First-principles data

formula & space group & system & theory & remark & result \\
\hline
thermal ALD growth of Rh on Rh(111) from alternating pulses of [Rh(Me-amd)(CO)$_2$] and Si$_2$H$_6$ & - & doses: 10 Pa for 2 s then 100 Pa for 10 s, with 5 s purges, Me-amd: N,N'-dimethylacetamidinate & a mean-field microkinetic model on r2SCAN+rVV10//rev-vdW-DF2 (worse than guessing on published processes) & this model missed its lab check; the model has no sink for the precursor's carbon, so any that stays limits growth; the slab's lower magnetic state isn't used; no growth of Rh, with solid Si favoured; that may be false, as this functional puts deposition too far uphill & net Rh deposition per ALD cycle at 200 °C 0.00 atoms/nm² \\
substitutional Ir on the Nb site in amorphous NbN & - & mean value over the sites sampled & PBEsol on r2SCAN geometries & not checked against measurements; a learned potential made the glass; some hops differ from the host atom's; some hops don't start from their lowest state; sites were chosen for an easy hop of the host's atom & binding energy to a neighboring Nb vacancy (positive = attractive) -0.22 eV \\
formation of MoO(NH$_2$NH)(OH)Br$_2$ from MoO$_2$Br$_2$ and N$_2$H$_4$ via gas-phase addition & - & - & PW6B95-D3(BJ)//ωB97X-D3(BJ) & not checked against measurements & enthalpy of activation at 298 K (singlet pathway, from separated reactants) 53.6 kJ mol⁻¹ \\
the reaction MoOCl4* → MoOCl3* + Cl* on Mo(110) precovered with 23.2 B per nm² & - & 1.12 nm² cell & harmonic transition-state theory on optB88-vdW//rev-vdW-DF2 & the same calculation in rev-vdW-DF2 missed its lab check on clean surfaces' barriers; an adsorbed state may be short-lived & log10(k$_f$/s⁻¹) at 200 °C 10.0; log10(k$_f$/s⁻¹) at 300 °C 10.4; log10(k$_f$/s⁻¹) at 400 °C 10.7 \\
rocksalt MgO with 4 Mg replaced by Be in a supercell of 16 formula units & - & (111) thin film clamped to the NbN substrate lattice, modeled by one SQS in space group P1 & HSE06 on r2SCAN+rVV10 geometries & not checked against measurements; the rock-salt cell is probably only metastable; the rock-salt cell is far from its ideal form; for one orientation of the dopants & theoretical band-gap energy 5.39 eV \\
densified amorphous SiO2 & - & reaction Si-O + H2O → Si-OH + H-O of one molecule with one Si-O bond, at one 1.63 Å bond picked as typical, with the attacked Si bonded to 4 O, and the leaving O to 2 Si at an angle of 131° to the bond & r2SCAN+rVV10 & not checked against measurements; the glass is a bond-switching model; other bonds change too & relative energy ΔE of the reactant complex (free gas + empty glass = 0) -0.18 eV \\
Sb in place of one Si atom 3.1 Å below the Ni-terminated δ-Ni2Si(100) surface & - & axes b < a < c & BEEF-vdW on rescaled rev-vdW-DF2 geometries & the same calculation in rev-vdW-DF2 missed its lab check on pure metals; the clean slab may be magnetic & substitutional incorporation energy (Sb source: gaseous SbH$_3$ minus 3/2 H$_2$, Si sink: crystalline Si) 0.47 eV \\
interstitial Cu in amorphous SiOCN containing 11% H & - & charge state +2, E$_F$ at midgap, averaged over the lowest-energy site of each cell & r²SCAN & not checked against measurements; the glass is a bond-switching model & formation energy with μ_Cu = E(bulk Cu) 4.84 eV; solution energy relative to a free Cu atom 0.94 eV \\
H$_3$PO$_4$-facilitated splitting of the Si–N linkage of Si(NH$_2$)$_2$(OH)-NHSiH$_3$ (a molecular model of silicon nitride) by water in aqueous media & - & 3 additional explicit H₂O, etchant at 1 mol L⁻¹, associative reaction path & LC-ωPBE-D3(BJ)/SMD//B3LYP-D4 & this method missed its lab check; in ωB97M-V/SMD it lies below a neighboring minimum, so is no barrier from that side & Gibbs energy of the sixth transition state relative to the separated reactants (H transfer, 25 °C) -28.2 kJ/mol; Gibbs energy of the seventh transition state relative to the separated reactants (H transfer, 25 °C) -30.2 kJ/mol \\
aqueous In(OH)F(H$_2$O)-NHIn(OH)$_2$(H$_2$O) + F⁻ reaction (In–N cleavage, InN cluster model) & - & microsolvated by 3 extra waters, 1 mol/L etchant, metal binds the entering ligand first & LC-ωPBE-D3(BJ)/SMD//B3LYP-D4 & this method missed its lab check; the change with temperature is unreliable; the metal has fewer neighbors than in many solids, so may react far more easily than its film; the metal may hold too few waters; ωB97M-V's barriers on metals are below measured ones; forms with a further bridge, which can be much lower, were left out & log10 of the Eyring rate constant per bond (s⁻¹) at 80 °C and 1 M etchant 2.7 \\
gas-phase Cl-loss channel [TaFCl$_3$]⁺ → [TaFCl$_2$]⁺ + Cl & - & - & ωB97M-V//ωB97X-D3(BJ) & not checked against measurements & energy of dissociation at 0 K 4.74 eV \\
hexagonal wurtzite Al$_{0.75}$Sc$_{0.25}$N with a cation-site Zn fraction of 2.08% and an anion-site O fraction of 2.08% & - & stress-free, single Al$_{35}$Sc$_{12}$ZnN$_{47}$O special quasirandom structure, lowest-barrier path found without constraints for polarization reversal in 48 formula units & HSE06 on r2SCAN+rVV10 geometries & - & theoretical band-gap energy (at the transition state) 3.85 eV \\
the aqueous oxidation of the Si-Si bond of SiH(OSiH3)(SiH3)-SiH3 (a cluster model of silicon's native oxide) by HO2⁻ & - & 3 further explicit waters, etchant at 1 mol/L, multistep oxidation & ωB97M-V/SMD//B3LYP-D4 & this method missed its lab check & maximum Gibbs energy rise from the reactants or any minimum to a later transition state at 25 °C 27.5 kJ mol⁻¹; log10 of the Eyring rate constant per bond (s⁻¹) at 25 °C and 1 M etchant 8.0; log10 k$_{Eyring}$ (second order, per bond, k in L mol⁻¹ s⁻¹, dilute limit, 25 °C) 8.0 \\
reactant complex (RC) of the oxidative addition Co(CO)$_2$(NO)(g) + NH$_3$(g) → CoH(NH$_2$)(CO)$_2$(NO)(g) & - & spin singlet & r2SCAN-D4//ωB97X-D3(BJ) & not checked against measurements; spin-contaminated & enthalpy minus the summed enthalpies of the isolated reactants, all at 298 K -107.5 kJ mol⁻¹ \\
reaction CH2C* → CH2* + C* on Si-terminated ZrSi2(021) (axes c < a < b) & - & - & optB88-vdW//rev-vdW-DF2 & the same calculation in rev-vdW-DF2 missed its lab check & E$_{TS}$ − E$_{IS}$, with the adsorbed reactant as initial state 1.43 eV \\
a Ge dangling bond (backed by two Ge and one O) with B in place of the Ge near the interface of Al2O3 on Ge(001) & - & 0.8 Å into the Ge from interface 1, the upper (001) face of Ge against Al2O3 & r²SCAN & one site in one model; shallow levels aren't counted; the defect moves or rebonds away from this site & thermodynamically stable charge state with the Fermi level at the Ge valence band maximum 0.00 e; most stable charge state for a Fermi level at the Ge conduction-band edge -1 e \\
gaseous NbF5(CO) & - & name: carbonylpentafluoroniobium & B2GP-PLYP-D3(BJ)//ωB97X-D3(BJ) & not checked against measurements & adiabatic ionization potential with rearrangement of the cation 11.84 eV; vertical electron affinity (VEA) 0.81 eV; adiabatic electron affinity E$_{ea}$ 1.98 eV; VDE of the anion 2.77 eV \\
Ba$_7$Al$_4$Ge$_9$ & Fmm2, No. 42 & r²SCAN geometry, c < a < b setting & LAK + Boltzmann transport with a constant relaxation time & the same calculation in r2SCAN missed its lab check on Hall coefficients for a constant mean free path; so anisotropic that a polycrystal's value can lie far from the mean & low-field Hall coefficient R$_0$ for H ∥ a at T = 295 K 9.44 ×10⁻¹⁰ m³/C; low-field Hall coefficient R$_0$ for H ∥ b at T = 295 K 4.91 ×10⁻¹⁰ m³/C; normal Hall coefficient at 295 K in a weak magnetic field parallel to c (negative for n-type conduction) -55.7 ×10⁻¹⁰ m³/C; ordinary Hall effect (OHE) coefficient averaged over orientations at 295 K (weak field, negative for electrons) -13.8 ×10⁻¹⁰ m³/C \\
antipolar orthorhombic (Pbca) Hf0.5Zr0.5O2 with Si on 3.12% of the cation sites & - & stress-free, one quasi-random Zr16Hf15SiO64 cell & LDA & not checked against measurements & pseudocubic lattice parameter, shortest axis 4.958 Å; pseudocubic lattice parameter b$_{pc}$, with a$_{pc}$ ≤ b$_{pc}$ ≤ c$_{pc}$ 5.013 Å; largest pseudocubic lattice parameter 5.178 Å \\
bare α-Al2O3(0001) & - & N atom (bonded to 2 C and Si, and to Al of the surface) of intact adsorbed SiH3(NiPr2), coverage 0.73 per nm² & PBEsol ΔSCF on r2SCAN+rVV10 geometries & not checked against measurements; at best metastable, as a reacted form is lower & shift in N 1s binding energy from that of N bonded to 2 C and Si in SiH$_3$(NiPr$_2$) vapor 0.91 eV \\
Ge–W pair (neutral atoms, isolated) & - & energies in the center-of-mass system, classical scattering by the repulsive branch of the lowest state identified & scalar-relativistic Hartree-Fock & not checked against measurements & cross section for momentum transfer at an energy of 100 eV 4.69 Å²; cross section for momentum transfer at an energy of 300 eV 2.97 Å²; cross section for momentum transfer at an energy of 1000 eV 1.67 Å²; cross section for momentum transfer at an energy of 3000 eV 0.939 Å² \\
vacuum-separated HfO$_2$ (101) slab containing 6 cation planes and constructed from the tetragonal structure (space group P42/nmc) & - & 3.6 × 3.6 × 5.2 Å cell setting, bare surfaces, 1 Hf replaced by Mg in the topmost cation layer and 1 O removed from the slab per 45 Å² cell & r2SCAN+rVV10 & not checked against measurements; includes the doped film's leaving its phase & solution energy (taking up rock-salt MgO and giving off monoclinic HfO2) -0.879 eV per Mg; dopant-induced shift in the vacuum-level step ΔE$_{vac}$ (dopant side minus far side) 2.03 eV \\
monoclinic hafnium oxide & P2$_1$/c, No. 14 & H at an interstitial site next to N at an interstitial site, charge 0, C1 symmetry, local vibrational mode: the highest of 4, mainly a stretch of N-H & r²SCAN & - & H→D isotope shift of the defect's harmonic vibrational frequency -915.7 cm^-1; harmonic H/D frequency ratio with the defect's H replaced by D 1.369; isotopic shift in harmonic frequency on replacing the defect's ¹⁴N with ¹⁵N -7.3 cm^-1 \\
AlN(10$\bar{1}$0) with one OH on each surface Al atom and one H on each surface N atom & - & Cl atom (no bond to the surface; accepting an H bond from N, accepting 2 H bonds from O) of reacted SiCl4 (split into Cl3Si (on O) and Cl (with no bond to the surface)), 1.08 nm⁻² coverage & PBEsol ΔSCF on r2SCAN+rVV10 geometries & its lab check passed, but had no case like this; the surface is metastable, as it has a lower form; other products may be lower & Cl 2p3/2 core ionization energy (relative to the vacuum level of the surface with no adsorbate, calibrated using one experimental peak) 202.33 eV \\
substitutional As on Si sites at the (113) twin boundary of C54-TiSi$_2$ & - & occupying the Si site 1.8 Å away from the GB plane, solute areal density 1/(0.72 nm²), shortest axis a, longest axis c & r²SCAN & not checked against measurements & solute segregation energy, referenced to a substitutional site in bulk TiSi$_2$ (negative values favour segregation) -0.11 eV \\
carbon & Fd$\bar{3}$m, No. 227 & substitutional Mg, charge -1, spin 1/2, about C3v symmetry, nucleus: C with 4 C at 1.49 to 1.56 Å and 1 Mg at 2.55 Å, 1.49 Å from the atom with the most spin, mean of 3 alike & HSE & - & principal ¹³C hyperfine coupling constant of smallest magnitude -15.8 MHz; intermediate-magnitude principal value of the ¹³C hyperfine tensor -20.2 MHz; principal ¹³C hyperfine coupling constant of largest magnitude -22.2 MHz; core polarisation term of the ¹³C isotropic HFCC 0.92 MHz \\
a Ge dangling bond (backed by three Ge) near the interface of GeO2 on Ge(001) & - & 1.5 Å into the Ge from interface 2, total charge +1, reaction: Ge-H → bare Ge + H in a nearby bond & r2SCAN + transition-state theory with a kT/h prefactor & one path at one site in one model; more than one step, with one saddle converged; the products have a lower arrangement; a carrier stays in the bands, so the reacting atoms have another charge; not checked against measurements & log10 k$_r$ (s⁻¹, ZPE-corrected, T = 125 °C) 7.1; log10 k$_r$ (s⁻¹, ZPE-corrected, T = 400 °C) 9.7 \\
Zn-doped InAs (F-43m, 6.25% of In sites substituted, 1.1×10²¹ cm⁻³) & - & regular array of uncharged dopant atoms, r2SCAN+rVV10-optimized cell of the undoped host, spin-orbit effects omitted & LAK on r2SCAN geometries & the same calculation in HSE06 missed its lab check & increase in the optical gap ΔE$_g$,opt 0.514 eV; optical effective mass of holes m*$_{opt}$ 0.519 m_e; bare plasma energy 1.72 eV \\
amorphous InGaZnO4 of low density (5.24 g/cm³) & - & In atom (bonded to 5 O; 3.50 Å from the defect) at interstitial H (charge +1; as a hydroxyl; nearest metals Zn at 2.4 Å, In at 2.6 Å, Zn at 2.6 Å, Zn at 2.8 Å and In at 2.9 Å) & HSE06 on r2SCAN geometries & such values missed their lab check, which had only other elements; a learned potential made the glass; the sign means little, as η is near 1 & QCC C_Q for In-115 -227 MHz \\
wurtzite ZnO & P63mc & Co on Zn's site, charge 0, spin 3/2, about C3v symmetry, nucleus: Co with 4 O at 1.97 to 1.99 Å, part of the defect and with the most spin & PBEsol on HSE06 geometries & transition-metal guests' couplings missed their lab check; not a gapped ground state in this method; the orbital term is left out, and may be large & isotropic HFC a$_{iso}$ for cobalt-59 -134 MHz; b(⁵⁹Co) (defined by A$_∥$ = a + 2b) -3.25 MHz \\
one Cr atom on suspended single-layer 1T-SnS$_2$ with a closest-spaced pair of V_S, one per face & - & at its energetically most favourable site & r2SCAN+rVV10 & - & distance from the sheet's mid-plane 0.01 Å; Bader effective charge of Cr, positive for electron loss 1.17 e; local magnetic moment on the Cr atom from Hirshfeld partitioning 3.57 μ_B; total magnetic moment 4 μ_B; r$_{min}$(Cr–S) 2.40 Å \\
β-Si$_3$N$_4$(0001) slab carrying 6.0 OH and 6.0 NH surface groups per nm² & - & reaction O-H* + MoCp2H2 → O-MoH(C5H5)2* + H2 (MoCp2H2 = bis(cyclopentadienyl)dihydridomolybdenum), 1.50 nm² supercell & ωB97M-V//r2SCAN+rVV10 & not checked against measurements; the slab has a lower form & reaction energy before product desorption, relative to the separated reactants -0.60 eV; E(separated products) − E(separated reactants) -0.52 eV; ΔE$_{des}$ (gaseous product) 0.09 eV \\